Crystal  Space group  Functional  Remark  Result  measured
Zr3Cu5  #64  r2SCAN meta-GGA  -  V/N 16.0 Å³ per atom  -
Ba2AgC  #1  r2SCAN meta-GGA  the magnetic order is undecided  maximum on-site magnetic moment 0.07 μB; magnetisation μ0M 0.01 T; magnitude of the spin polarisation P at the Fermi energy 1 %  -
NaLiB4O7  #43  r2SCAN meta-GGA  -  density ρ 2.57 g cm⁻³; decomposition energy (negative if stable) -10 meV atom⁻¹; cohesive energy Ec 6.21 eV per atom  density = 2.563 g/cm³ (calculated from X-ray cell, X-ray diffraction)
InSn2Sb(01-18) slab  #160  r2SCAN+rVV10  -  E_surf 0.68 J m⁻²  -